* hydrogenated amorphous silicon carbon nitride (SiCN:H) with 39 at.% H (model composition Si₃₆N₂₂C₂₈H₅₄), reaction Si-H + HCl → Si-Cl + H2 of one molecule with one Si-H bond, at one 1.49 Å bond picked as typical, with the attacked Si bonded to 1 H, 2 N and 1 C, and the leaving H to 1 Si, with the molecule beside it, before it reacts: r2SCAN+rVV10 (remark: the glass is a bond-switching model) Bader atomic charge Q of the attacked silicon centre 2.89 e, net Bader charge on the departing H -0.66 e, q_Bader(Cl of the molecule) -0.49 e, partial charge (Bader) on the transferred H 0.39 e